AlInO₃ (space group C2/m) | GGA-PBEsol | cell parameter a: 11.22 Å | b-axis length: 3.058 Å | c lattice constant: 6.569 Å | density: 5.772 g/cm^3 | mean NN distance: 1.931 Å | β angle of the conventional unit cell: 104.2 deg
Mg₅Zn (space group P2/m) | PET-OMat-S (machine-learned potential) | mean atomic volume: 21 Å3/atom